Q: What does DD-PBE0 on HSE06 geometries give for a nearest-neighbor Al_Si–F_O pair in α-quartz silicon dioxide (charge -1, spin 1/2, about C1 symmetry, nucleus: O with 2 Si at 1.61 to 1.65 Å, 1.65 Å from the atom with the most spin) (remark: this charge is never the stable one)?
A: The isotropic hyperfine interaction with the oxygen-17 nucleus is -85.4 MHz, the electron–nuclear dipolar coupling constant T for ¹⁷O (A∥ = A_iso + 2T) is -17.0 MHz, the ¹⁷O nuclear quadrupole coupling e²Qq/h is -4.60 MHz and the net spin within the atom's Voronoi cell is 0.106 electrons.